initially bare wurtzite ZnO(10-10), after replacing 8.9 O per nm² by 2 F each, removal of one surface atom as ZnF2(g), 1.34 nm² cell | r2SCAN+rVV10 (remark: not checked against measurements; an upper bound) | removal energy (at the easiest site found, with any ligands taken from the surface): 3.76 eV